Calculated properties

DFT-PBEsol predicts that Cu2Ag4GaSn in Amm2 has a calculated band-gap energy of 0.00 eV. DFT-PBE predicts that a (010)-oriented Ru2PAs surface in Pmc21 (t_film = 13.0 Å) has a surface energy per unit area of 1.86 J m⁻². DFT-PBE gives a (001)-oriented CrB-type calcium monosilicide surface (t_film = 5.8 Å) a density of states within about 0.2 eV of the Fermi energy of 1.091 states/eV per atom. r2SCAN+rVV10 predicts that a (110) film of MnPtSb (thickness ≈ 11 Å) has a magnetic moment of 1.40 Bohr magnetons per atom. DFT-PBE predicts that a neutral Si vacancy in In2Si2O7 in C2/m (33-atom cell) has an average outward displacement of the defect's nearest neighbors of 0.088 Å and a displacement d_max of the most displaced host atom of 0.463 Å. rev-vdW-DF2 gives 2H-silver a density of states within about 0.2 eV of the Fermi energy of 0.294 states/eV per atom. DFT-PBEsol gives Ga2AlN2As in P3m1 a density of states within about 0.4 eV of the Fermi energy of 0.175 states/eV per atom. revTPSS gives 2H-silicon carbide in P63mc a calculated largest gap near E_F of 2.112 eV and a calculated HOMO-LUMO gap of 2.112 eV. Experimentally, SiC (P63mc) has a band gap of 3.2 eV (2H). PBE+D4 gives the (101) facet of stishovite (silica) (t_film = 9.0 Å) an E_vac − E_VBM of 7.22 eV. In the lab, SiO2 (amorphous) shows an ionisation energy of 9.4 eV. rev-vdW-DF2 gives In4S4TeSe in P1 a mixing energy relative to In2S2Se and In2S2Te in the C2 structure of 1.629 meV atom⁻¹. DFT-PBE gives the (11-20) surface of TiSiC2 in R3m (7.9 Å film) (remark: doubtful: it includes the strain energy of another functional's geometry) a surface energy per unit area of 2.03 J m⁻². DFT-PBEsol gives the (100) surface of PtPdSi in I-4m2 (4.0 Å film) a calculated band-gap energy of 0.00 eV. DFT-r2SCAN predicts that a neutral N interstitial in MnS in I-4m2 (32-atom cell) has a total spin magnetic moment of the cell of 1 μB and a largest local spin magnetic moment μ_spin of 4.129 μB. DFT-PBE gives scandium monotelluride in P63/mmc a density of states within about 0.4 eV of the Fermi energy of 0.643 states/eV per atom. DFT-PBEsol gives a (010)-oriented FeCoNi surface in Imm2 (t_film = 8.8 Å) an electron work function of 4.77 eV. DFT-r2SCAN predicts that iridium diselenide in C2/m has a mass density of 9.911 g/cm3, an average nearest-neighbor distance of 2.467 Å, a length of lattice vector a of 18.64 Å, a b-axis lattice constant of 3.759 Å, a cell length c of 5.024 Å and a lattice angle β of the conventional cell of 90.03 degrees. DFT-PBE gives Zn2SnGeN4 in Pc a volume per atom of 12.8 Å3/atom. DFT-r2SCAN gives a (010)-oriented TiGeO4 surface in Cmmm (t_film = 16.3 Å) an E_vac − E_VBM of 8.01 eV. DFT-PBEsol gives a (0001)-oriented yttrium oxide surface in R-3c (t_film = 10.1 Å) (remark: doubtful: it includes the strain energy of another functional's geometry) a surface energy per unit area of 1.49 J m⁻². Experiment gives Y2O3 (cubic, Ia-3) a mean surface energy of 1.66 J/m² (surface enthalpy). DFT-PBEsol gives lutetium niobate in P21 (remark: doubtful) a harmonic mean of the directional hole effective masses of 1.983 m_e. PET-OMat-S (machine-learned potential) gives a (11-20)-oriented AuPdSn2 surface in P-3m1 (t_film = 4.2 Å) a surface energy per unit area of 0.60 J m⁻². DFT-PBE gives a sheet of NbWS4 in Pm (layer number N = 1) a density of states within about 0.2 eV of the Fermi energy of 0.356 states/eV per atom. DFT-PBEsol gives the neutral O vacancy (next to 4 Ba and 2 Sr) in Ba5SrO6 in C2/m (24-atom host supercell) (remark: doubtful: the moment doesn't fit the electron count, so bands are partly filled on this k-mesh) a total spin magnetic moment of the cell of 1.008 μB and a largest local spin magnetic moment μ_spin of 0.039 μB. DFT-PBE predicts that the neutral Ti self-interstitial in corundum-type titanium(III) oxide (40-atom host supercell) has a displacement d_max of the most displaced host atom of 0.309 Å. DFT-PBE gives A15 niobium-germanium a formation enthalpy of -0.30 eV/atom. vdW-DF-C09 gives a (11-20)-oriented Ga2Al3P4As surface in R3m (t_film = 7.8 Å) (remark: doubtful: it includes the strain energy of another functional's geometry) a surface energy per unit area of 1.07 J m⁻². PW91 gives a (010)-oriented osmium diselenide surface in Pnnm (t_film = 6.0 Å) an E_vac − E_VBM of 5.04 eV. DFT-PBE predicts that the (110) surface of InTe in Fm-3m (15.6 Å film) has a density of states within about 0.2 eV of the Fermi energy of 0.531 states/eV per atom. DFT-PBEsol predicts that a neutral Ga vacancy (site 3 of 4) in Ga4Al3As7 in R3m (56-atom cell, from the pure elements) (remark: doubtful) has an E_f of 3.16 eV. EAM (force field) gives Cu5NiAl2 in Pn-3m a volume per atom of 13.1 Å3/atom. PBE+D3(BJ) predicts that a substitutional Bi impurity in selenium in P3121 (on 1 of 27 sublattice sites) has a length of lattice vector a of 4.072 Å, a cell length c of 5.154 Å, a ⟨d⟩ from the doped site to its 2 NNs of 2.753 Å and a change in cell volume per atom of 0.639 %. DFT-r2SCAN gives the neutral Zn vacancy (site 4 of 4) in Zn4TeSe3 in R3m (32-atom host supercell) (remark: doubtful) a calculated largest gap near E_F of 1.498 eV.